| Compound | Case | Functional | Remark | Result |
|---|---|---|---|---|
| AlN (wurtzite), Zn content 8.33% and Hf content 8.33% of cation sites | (0001) film, in-plane biaxial strain +3%, a single quasi-random Al40Zn4Hf4N48 configuration, best (lowest) unconstrained path found for reversing P in 48 f.u. | r2SCAN+rVV10 | - | volume per cation site (at the transition state) 22.37 Å³; c/a ratio (at the transition state) 1.496; calculated band gap (at the transition state) 2.8 eV |
| planar-constrained hexagonal h-ZnS with 16.7% of the cations replaced by Mg | fully relaxed, single Zn40Mg8S48 SQS | r2SCAN+rVV10 | - | volume per cation site 39.40 Å³; c/a ratio 1.425 |
| hafnium-doped, cation-deficient AlN, hexagonal BN-like polymorph with planarity enforced, 6.25% dopant and 2.08% compensating vacancies on cation sites | on a wurtzite-phase (0001) template at 0% epitaxial strain, single quasirandom Al44Hf3N48 supercell | r2SCAN+rVV10 | - | volume per cation site 19.13 Å³; c/a ratio 1.429; mean in-plane stress (positive if tensile) -28.8 GPa |
| polar orthorhombic (Pca21) Hf0.5Zr0.5O2 with Zn on 3.12% of the cation sites and compensating vacancies on 1.56% of the O sites | (001) film at 0% biaxial strain, one quasi-random Zr16Hf15ZnO63 cell, uniform polarization reversal through the tetragonal structure | r2SCAN+rVV10 | - | volume per cation site (at the transition state) 33.55 Å³; calculated band gap (at the transition state) 4.4 eV |
| polar orthorhombic (Pca21) HfO2 with Sr on 3.12% of the cation sites and W on 3.12% of the cation sites | stress-free, one quasi-random Hf30SrWO64 cell | r2SCAN+rVV10 | - | volume per cation site 33.39 Å³; mean polar displacement of the anions from their fluorite sites 0.283 Å |
| zinc blende Zn0.67Mg0.33O with Al on 12.5% of the cation sites and compensating vacancies on 6.25% of the cation sites | stress-free, one quasi-random Zn23Mg16Al6O48 cell | r2SCAN+rVV10 | - | volume per cation site 22.95 Å³ |
| Sc,Cl-codoped polar orthorhombic Hf0.5Zr0.5O2 (Pca2₁) with Sc on 6.25% of cation sites and Cl on 3.12% of anion sites | zero stress, single Hf15Zr15Sc2O62Cl2 SQS cell, homogeneous polarization switching with polar and spacer layers interchanged | r2SCAN+rVV10 | - | volume per cation site (at the transition state) 35.95 Å³; calculated band gap (at the transition state) 4.8 eV |
| Sc,Cl-codoped polar orthorhombic ZrO2 (Pca2₁) with Sc on 6.25% of cation sites and Cl on 3.12% of anion sites | fully relaxed, single Zr30Sc2O62Cl2 SQS | r2SCAN+rVV10 | - | volume per cation site 34.39 Å³; mean polar displacement of the anions from their fluorite sites 0.299 Å |
| antipolar orthorhombic (Pbca) ZrO2 with S on 1.56% of the anion sites | no external stress, supercell composition Zr32O63S | r2SCAN+rVV10 | - | volume per cation site 33.95 Å³ |
| layered hexagonal AlN alloyed with Mg and Hf (16.7% and 16.7% of the cation sublattice, respectively), flat layers imposed | on a wurtzite-phase (0001) template at 0% epitaxial strain, single quasirandom Al32Mg8Hf8N48 supercell | r2SCAN+rVV10 | - | volume per cation site 20.45 Å³; c/a ratio 1.394; mean in-plane stress (positive if tensile) -26.0 GPa |
| layered hexagonal GaN alloyed with Mg and Si (8.33% and 8.33% of the cation sublattice, respectively), flat layers imposed | on a wurtzite-phase (0001) template at +2% epitaxial strain, single quasirandom Ga40Mg4Si4N48 supercell | r2SCAN+rVV10 | - | volume per cation site 21.62 Å³; c/a ratio 1.478; mean in-plane stress (positive if tensile) -9.3 GPa |
| wurtzite BeO containing 8.33 at.% zinc relative to total cations | zero stress, one Be44Zn4O48 SQS supercell, best unconstrained minimum-energy path found for switching 48 f.u. | r2SCAN+rVV10 | - | volume per cation site (at the transition state) 14.69 Å³; c/a ratio (at the transition state) 1.653; calculated band gap (at the transition state) 6.4 eV |
| La,H-codoped polar orthorhombic ZrO2 (Pca2₁) with La on 3.12% of cation sites and H on 1.56% of anion sites | zero stress, single Zr31LaO63H SQS cell, homogeneous polarization switching with polar and spacer layers interchanged | r2SCAN+rVV10 | - | volume per cation site (at the transition state) 34.34 Å³; calculated band gap (at the transition state) 4.5 eV |
| cation-codoped polar orthorhombic Hf0.5Zr0.5O2 containing Ca (6.25% of cation sites) and Ta (12.5% of cation sites) | fully relaxed, single Hf13Zr13Ta4Ca2O64 SQS | r2SCAN+rVV10 | - | volume per cation site 33.51 Å³; mean polar displacement of the anions from their fluorite sites 0.282 Å |
| cation-codoped polar orthorhombic Hf0.5Zr0.5O2 containing Y (12.5% of cation sites) and Mo (6.25% of cation sites) | zero stress, one Hf13Zr13Y4Mo2O64 SQS supercell, best unconstrained minimum-energy path found for switching 32 f.u. | r2SCAN+rVV10 | the saddle is unconfirmed | volume per cation site (at the transition state) 34.50 Å³; calculated band gap (at the transition state) 2.3 eV |
| nonpolar orthorhombic Pbcn polymorph of HfO2 at cation fractions of 6.25% Mg and 12.5% Ta | fully relaxed, single Hf26Ta4Mg2O64 SQS | r2SCAN+rVV10 | - | volume per cation site 35.79 Å³ |